{"formula": "Ti2VAlN2", "sg": "Imm2", "xc": "PBEsol", "formation enthalpy [eV per atom]": -1.05}
{"formula": "CaLaAg2As2", "sg": "P-3m1", "case": "on the lattice of CaLaPd2As2", "xc": "r²SCAN", "ρλ along the c-axis [10⁻¹⁶ Ω m²]": 62.47}
{"formula": "Nb2CSi", "sg": "P63/mmc", "xc": "PET-OMAD-S (machine-learned potential)", "remark": "without LO-TO splitting", "maximum zone-center phonon frequency (no LO-TO splitting) [cm⁻¹]": 612}
{"formula": "Ni2TaSi2", "sg": "#139", "case": "cell parameters taken from HfNi2Si2", "xc": "r²SCAN", "D(E) averaged from about 0.2 eV below to about 0.2 eV above E_F [states/eV per atom]": 0.437}
{"formula": "In3Pd2", "sg": "#164", "xc": "r²SCAN", "remark": "without LO-TO splitting", "maximum zone-center phonon frequency (no LO-TO splitting) [cm⁻¹]": 175}
{"formula": "Zr4IrCu", "sg": "Cmmm", "xc": "HISS", "D(E) averaged from about 0.2 eV below to about 0.2 eV above E_F [states/eV per atom]": 0.416}
{"formula": "Sb2Al3N5", "sg": "I-4m2", "case": "at 3 GPa", "xc": "PBEsol", "mean atomic volume [Å^3/atom]": 12.7}
{"formula": "TiSi5C6", "sg": "#156", "xc": "PET-OMat-S (machine-learned potential)", "Hill-averaged shear modulus G_H [GPa]": 125.2, "Hill-averaged Young's modulus [GPa]": 309.4, "elastic stiffness coefficient c11 [GPa]": 417.1, "elastic stiffness coefficient c12 [GPa]": 101.2, "elastic stiffness coefficient c13 [GPa]": 68.10, "elastic stiffness coefficient c33 [GPa]": 444.3}
{"formula": "ZnHg2Be3S6", "sg": "#156", "case": "-2.4% (0001) biaxial strain", "xc": "sX-LDA", "calculated E_g [eV]": 0.61}
{"formula": "SnSr2", "sg": "#225", "xc": "HSE06", "calculated E_g [eV]": 0.92}
{"formula": "Sr3BSbO3", "sg": "#194", "xc": "PBEsol", "mean atomic volume [Å^3/atom]": 20.6}
{"formula": "GaNiHf", "sg": "#107", "xc": "r²SCAN", "bulk resistivity at room temperature [μΩ cm]": 52.9}